First-principles data

According to PBEsol, PtNiGeSi [Pmc21] has a formation energy of -0.52 eV/atom. At the WC level, SbAsV2O8 [P1, #1] (remark: doubtful: it includes the strain energy of another functional's geometry) shows a formation energy of -1.82 eV/atom. At the TPSS level, SnSi5C6 [Cm, #8] (remark: doubtful: it includes the strain energy of another functional's geometry) shows a formation energy of -0.12 eV/atom. According to r2SCAN, ScNbSn4 [F222, #22] (remark: doubtful: it includes the strain energy of another functional's geometry) has a formation energy of -0.24 eV/atom. At the PET-OMat-S (machine-learned potential) level, Cr3Ge [Pm-3m, #221] shows a formation energy of 0.11 eV/atom. According to LDA, a 2D slab of WReS4 (remark: doubtful: it includes the strain energy of another functional's geometry) has a formation energy of -0.69 eV/atom. At the TPSS level, SbO2 (diantimony tetroxide) [P42/mnm, #136] (remark: doubtful: it includes the strain energy of another functional's geometry) shows a formation energy of -1.25 eV/atom. In the lab, Sb2O4 (phase not stated) shows a formation enthalpy of -895.81 kJ/mol (298 K). According to WC, α-cristobalite silicon dioxide has a formation energy of -2.79 eV/atom. Experimentally, it has a formation enthalpy of -907.8 kJ/mol, or -3.136 eV/atom (alpha cristobalite, 298 K). According to PBEsol, LaYSc2O6 [I-42m, #121] has a formation energy of -3.54 eV/atom. According to PET-OMAD-S (machine-learned potential), VTi2C2N [P-3m1, #164] has a formation energy of -1.19 eV/atom. According to SevenNet-0 (machine-learned potential), CoAl2 [I4/mmm, #139] has a formation energy of -0.47 eV/atom. At the rev-vdW-DF2 level, Fe2PtNi5 [Pmmm, #47] (remark: doubtful: it includes the strain energy of another functional's geometry) shows a formation energy of -0.10 eV/atom. According to SevenNet-0 (machine-learned potential), Ni4AlAs3 [P-3m1, #164] (ordered P-3m1 structure with 12% unlike-atom pairs) has a formation energy of -0.34 eV/atom. At the PBE level, Pb3Si5 [Cm, #8] (remark: doubtful: it includes the strain energy of another functional's geometry) shows a formation energy of 0.32 eV/atom. According to PET-OMat-S (machine-learned potential), InGa3P4 [Amm2, #38] has a formation energy of -0.35 eV/atom. At the MACE-MPA-0 (machine-learned potential) level, Ti2GeO6 [C2, #5] shows a formation energy of -2.72 eV/atom.